DFT results

When thermal ALD of Ni2Si on Ni-terminated δ-Ni2Si(100) (axes b < a < c) from Ni(tmeda)Cl2, then SiHCl3, then H2 (doses: 10 Pa for 2 s then 100 Pa for 10 s then 100 Pa for 10 s, with 5 s purges, tmeda: tetramethylethylenediamine) is calculated with a mean-field microkinetic model on r2SCAN+rVV10//rev-vdW-DF2 (worse than guessing on published processes) (remark: this model missed its lab check; growth from the precursor alone may be false; the model has no sink for the precursor's carbon, so any that stays limits growth; some by-products' volatility is assumed; the precursor may be bound too weakly, as this method favours another spin; unlimited, CVD-like growth from an endless supply of gas, off the film's composition, with solid C favoured; the amount may depend on the film's assumed reach), the net Ni gain per ALD cycle at a substrate temperature of 400 °C is 35 atoms/nm² and the net Si gain per ALD cycle at a substrate temperature of 400 °C is 35 atoms/nm².
When thermal ALD of NiSi2 on Si-terminated NiSi2(111) from NiCp(NO), then SiCl4, then H2 (doses: 10 Pa for 2 s then 100 Pa for 10 s then 100 Pa for 10 s, with 5 s purges) is calculated with a mean-field microkinetic model on RPBE//rev-vdW-DF2 (worse than guessing on published processes) (remark: this model missed its lab check; growth from the precursor alone may be false; the model has no sink for the precursor's carbon, so any that stays limits growth; some by-products' volatility is assumed; saturation is unsure, as dense layers rebuild the surface; no growth of NiSi2, with solid Si3N4 favoured; that may be false, as this functional puts deposition too far uphill), the net Ni gain per ALD cycle at a substrate temperature of 200 °C is 0.00 atoms/nm² and the net Si gain per ALD cycle at a substrate temperature of 200 °C is 0.00 atoms/nm².
When NiSi thermal ALD on Ni/Si-terminated NiSi(111) using Ni(allyl)Cp followed by SiH4 (doses: 10 Pa for 2 s then 100 Pa for 10 s, with 5 s purges) is calculated with a mean-field microkinetic model on r2SCAN+rVV10//rev-vdW-DF2 (worse than guessing on published processes) (remark: this model missed its lab check; the model has no sink for the precursor's carbon, so any that stays limits growth; no growth of NiSi, with solid SiC favoured; that may be false, as this functional puts deposition too far uphill), the net Ni gain per ALD cycle at a substrate temperature of 400 °C is 0.00 atoms/nm² and the net Si gain per ALD cycle at a substrate temperature of 400 °C is 0.00 atoms/nm².